DFT results

the reaction N2O* → NO* + N* on Ru(0001) precovered with 9.8 O per nm², 1.02 nm² cell
functional: rev-vdW-DF2
remark: the barrier may be too high, as the path starts above the reactants' lowest state
d$_{TS}$(N–N) of the breaking bond: 1.92 Å
modulus of the imaginary harmonic frequency of the transition structure on a rigid slab: 41 cm^-1
net Bader charge on the adsorbate in the activated complex: -0.55 e
ZPE difference between transition state and initial state: -0.06 eV